{"formula": "amorphous mixed oxide of indium, gallium and zinc in the atomic proportions 10:1:1", "case": "In atom (bonded to 5 O and 1 H; to 5 O without the defect; 2.08 Å from the defect) at interstitial H (charge -1; as H on metal; nearest metals Zn at 1.9 Å, Ga at 2.0 Å, In at 2.1 Å, In at 3.1 Å and In at 3.1 Å)", "xc": "LAK on r2SCAN geometries", "remark": "such values missed their lab check, which had only other elements; a learned potential made the glass; usually not the lowest form at this charge; the sign means little, as η is near 1", "C_Q(¹¹⁵In) [MHz]": -117}
{"formula": "In vacancy near the Al₂O₃/InP(001) interface with In termination", "case": "3.5 Å into the InP from interface 1, the upper cation-terminated (001) face of InP against Al2O3, at a site bonded to 4 P", "xc": "HISS", "remark": "one site in one model; one charge is only metastable; includes a wider rearrangement of the stack; the same calculation in HSE06 missed its lab check", "Fermi level position above the InP VBM where the stable charge state changes between -1 and -2 [eV]": 1.84}
{"formula": "amorphous In-Ga-Zn oxide (In:Ga:Zn = 3:2:1)", "case": "O atom (neighbours Ga at 1.82 Å (which has 3 O), In at 2.15 Å (5 O), In at 2.20 Å (6 O); 3.65 Å from the defect) at an O vacancy holding one H (charge 0; as H on metal; the missing O was bonded to 1 In, 1 Ga and 2 Zn; nearest metals Zn at 1.9 Å, Ga at 1.9 Å, Zn at 2.4 Å, In at 2.4 Å and Ga at 2.6 Å)", "xc": "LAK on r2SCAN geometries", "remark": "not checked against measurements; a learned potential made the glass; this form is never the stable one in HSE06", "¹⁷O isotropic hfcc [MHz]": -30.0, "smallest-magnitude ¹⁷O A-tensor principal component [MHz]": -17.7, "¹⁷O hyperfine principal value (intermediate in magnitude) [MHz]": -17.9, "principal ¹⁷O hyperfine coupling constant of largest magnitude [MHz]": -54.5}
{"formula": "AlH₃(N(CH₃)₃)(a) → AlH₂(N(CH₃)₃)(a) + H(a) over Rh (111) at a Cl precoverage of 6.0 per nm²", "case": "1.01 nm² cell", "xc": "harmonic transition-state theory on optB88-vdW//rev-vdW-DF2", "remark": "the same calculation in rev-vdW-DF2 missed its lab check on clean surfaces' barriers; an adsorbed state may be short-lived; it may split as it lands; the saddle has no imaginary mode on a rigid slab; the saddle is mainly another motion than the bond's breaking; may be too fast, as any rise to the separated fragments isn't counted", "log10 of the rate constant of the forward reaction in s⁻¹ at 200 °C": 12.1, "log10 of the rate constant of the forward reaction in s⁻¹ at 300 °C": 12.2, "log10 of the rate constant of the forward reaction in s⁻¹ at 400 °C": 12.2}
{"formula": "interstitial N₂ molecule in amorphous In-Ga-Zn oxide (In:Ga:Zn = 2:2:1)", "case": "mean over sites beside voids", "xc": "HSE06 (relaxed in HSE06)", "remark": "a learned potential made the glass; not checked against measurements; a lower hop is often missed; one hop doesn't show how mobile it is; the sites that gave a value needn't be typical", "lowest single-jump migration energy Em of N₂ (charge 0) [eV]": 1.24}
{"formula": "alpha-Al2O3", "sg": "R-3c", "case": "C on O's site next to La on Al's site, charge 0, atom: Al with 4 O at 1.76 to 2.19 Å and 1 C at 1.91 Å, 1.9 Å from the defect", "xc": "DFT-r2SCAN", "net Bader charge on Al in the ground state [e]": 2.46, "defect-induced change in the Bader charge on aluminum [e]": -0.05}
{"formula": "gaseous Ge(NCO)4", "case": "name: tetrakis(isocyanato)germane", "xc": "G0W0@ωB97X-D3(BJ)//ωB97X-D3(BJ)", "binding energy of the occupied level numbered 7 from the HOMO, degenerate sets counted once [eV]": 18.1, "binding energy of the occupied level numbered 8 from the HOMO, degenerate sets counted once [eV]": 18.9}
{"formula": "TiTaN2", "sg": "I41/amd", "case": "Si migration by the vacancy mechanism, an ordered alloy, on N's site, paired with a vacancy of N", "xc": "HSE06 on r2SCAN geometries", "remark": "not checked against measurements; activation energies built on it missed their lab check", "upper bound on the migration barrier for three-dimensional diffusion [eV]": 2.36}